Calculated properties

With PBEsol, we obtain for the cobalt hafnium germanide Co6HfGe4 (P-6m2) an incompressibility of 209 GPa.

Calculations on KRb3I4 (Cmmm) with r²SCAN yield an incompressibility of 11 GPa.

With PBEsol, we obtain for inverse perovskite Sr3SnO an incompressibility of 49 GPa.

Calculations on SrAg2SnS3Se (P2) with SevenNet-0 (machine-learned potential) yield an incompressibility of 27 GPa.

Calculations on HfNbO4 (I-4m2) with SevenNet-0 (machine-learned potential) yield an incompressibility of 155 GPa.

With PBEsol, we obtain for the cesium thallium indium chloride CsTlIn2Cl4 (P2/m) an incompressibility of 21 GPa.

Calculations on ZrV2N (P4/nmm) with PBEsol yield an incompressibility of 220 GPa.

With SevenNet-0+D3(BJ) (machine-learned potential), we obtain for the strontium lithium selenide SrLi2Se2 (I4_1/amd) an incompressibility of 37 GPa.

With rVV10, we obtain for the tungsten molybdenum titanium selenide WMo2TiSe8 (P3m1) an incompressibility of 48 GPa.

With PBEsol, we obtain for ordered In0.75Al0.25As0.5Sb0.5 (Pmm2) an incompressibility of 51 GPa.

With PBEsol, we obtain for Sn3CuAu2 (R-3c) an incompressibility of 91 GPa.

With PET-MAD-S 1.6+D3(BJ) (machine-learned potential), we obtain for the hafnium platinum sulfide Hf3PtS8 (P-3m1) an incompressibility of 40 GPa.

Calculations on GeCO4 (I-4) with vdW-DF2 yield an incompressibility of 61 GPa.

Calculations on LaCdPS (R-3m) with r²SCAN yield an incompressibility of 64 GPa.

With r²SCAN, we obtain for niobium monoboride (NbB) (Pnma) an incompressibility of 273 GPa.

With SevenNet-0 (machine-learned potential), we obtain for Ba2CuO2F (R-3m) an incompressibility of 45 GPa.